First-principles data

| crystal | system | functional | remark | ¹¹⁵In quadrupolar coupling constant C_Q [MHz] | quadrupole asymmetry parameter η |
|---|---|---|---|---|---|
| amorphous InGaZnO4 with a low mass density of 4.75 g cm⁻³ | In atom (with a share of the trapped electrons; neighbours O at 2.21, 2.31 and 2.37 Å; nearest metal In at 3.52 Å; 2.91 Å from the defect) at interstitial H (charge -1; as a hydroxyl; nearest metals Ga at 2.4 Å, Zn at 2.7 Å, In at 2.7 Å, In at 2.9 Å and Ga at 2.9 Å) | HSE06 on r2SCAN geometries | such values missed their lab check, which had only other elements; a learned potential made the glass; it may ionize in a larger cell; metals trap two of the electrons, and in HSE06 such forms are almost never as stable as charge +1; the sign means little, as η is near 1 | -195 | 0.97 |